Computed values

Crystal	Symmetry	System	Method	Remark	Result
non-crystalline InGaZnO4 formed by cooling at 3 kelvin per picosecond	-	O atom (bonded to 3 In and 1 Ga; 2.70 Å from the defect) at an O vacancy (charge +2; the missing O was bonded to 1 In, 1 Ga and 2 Zn; nearest metals Zn at 2.1 Å, In at 2.2 Å, Zn at 2.3 Å, Ga at 2.6 Å and Ga at 3.6 Å)	LAK on r2SCAN geometries	such values missed their lab check; a learned potential made the glass; includes a lasting rearrangement of the glass	¹⁷O C_Q -3.41 MHz
monoclinic Ga2O3	-	Te substitutional on O, O site type: 3 × Ga at mean 1.91 Å, spin polarization 0 μB at q = +2 and 1 μB at q = +1	HISS + one-dimensional multiphonon theory with HSE06 coupling	a lower electronic state was found; one charge is never the lowest (negative U); one vibration describes it poorly; from an extrapolated curve; other routes probably dominate; such values missed their lab check badly, and real capture can be far faster	electron-capture cross section of the +2 charge state at 300 K, direct multiphonon process 1.3e-15 cm²
wurtzite BeO	P63mc	As on Be's site	DD-RSH-CAM	the host's gap may be too wide	(+/3+) CTL above the VBM 4.65 eV; (+/3+) CTL below the CBM 7.02 eV; (0/+) CTL above the VBM 6.67 eV; (0/+) CTL below the CBM 5.00 eV; (-/0) CTL above the VBM 7.27 eV; (-/0) CTL below the CBM 4.40 eV
Co(10-10)	-	-	RPBE	-	d-band center of surface-layer Co relative to the Fermi level -1.37 eV
polar orthorhombic (Pca21) ZrO2	-	(011) film, -1% biaxial strain, single domain, axis 1 = long axis, axis 3 ∥ P (fluorite reference)	GGA-PBEsol	not checked against measurements	effective piezoelectric coefficient d33,f of a clamped film along the film normal -1.41 pm/V
MgCp2 adsorbed on bare Cu(111)	-	molecular adsorbate, areal density 1.14 nm⁻²	rev-vdW-DF2	partly dissociated, with a bond stretched by over 18%; at best metastable, as a reacted form is lower in r2SCAN+rVV10	shortest Mg(adsorbate)-Cu(surface) bond length 2.61 Å
AlB2-type TiB2	P6/mmm	r2SCAN structure	LAK + Boltzmann transport with a constant mean free path	not checked against measurements	relative resistivity change in a transverse magnetic field (orbital effect, averaged over three axes, B times mean free path of 100 T nm) 2.5 %; relative resistivity change in a transverse magnetic field (orbital effect, averaged over three axes, B times mean free path of 1000 T nm) 92 %; relative resistivity change from orbital motion in a longitudinal magnetic field, averaged over three axes at Bℓ = 100 T nm 1.9 %; relative resistivity change from orbital motion in a longitudinal magnetic field, averaged over three axes at Bℓ = 1000 T nm 49 %
α-cristobalite SiO2(101) with mixed OSiMe3/OH termination (2.4 and 2.4 nm⁻², respectively)	-	etch step (*O)Si(CH3)3 + HF(g) + NH3(g) → (*O)SiF(CH3)2 + CH4(g) + NH3(g) (HF replacing CH3, with NH3 as the proton's relay), 1.63 nm^2 surface supercell	RPBE//r2SCAN+rVV10	not checked against measurements; a better way to the gas may need less	desorption energy (E_des) of both product molecules -0.29 eV
CH3CH2C(ads) → CH3CHC(ads) + H(ads) on the Ru(10-15) surface	-	-	optB88-vdW//rev-vdW-DF2	not checked against measurements	energy of reaction with all species adsorbed separately -0.35 eV
one Co atom on free-standing monolayer 1T-SnS2 with one S vacancy in the upper face	-	-	r2SCAN+rVV10	not checked against measurements; from below, a trap on the path costs more to leave	crossing barrier from the upper face to the lower face, with the landed adatom as initial state 1.20 eV; through-layer migration barrier for an atom landing on the lower face, relative to its landing site 2.05 eV
MgO	-	N substitutional on O neighboring an O vacancy defect, charge +1, atom: O with 6 Mg at 2.07 to 2.19 Å, 2.9 Å from the defect	HSE06 ΔSCF on r2SCAN geometries	such values missed their lab check	O 1s core-level shift (CLS) referenced to the ideal bulk crystal 0.56 eV
CaSi	Cmcm	randomly placed Ca vacancies, 6.2 per 100 lattice sites, or 12% of the Ca sites, atoms at rest, averaged over directions	PBEsol + Kubo-Greenwood	not checked against measurements; the host has few or slow carriers, so it may be off severalfold	ρ_res 176 μΩ cm; specific residual resistivity of the defects ρ0/c 28 μΩ cm per % of sites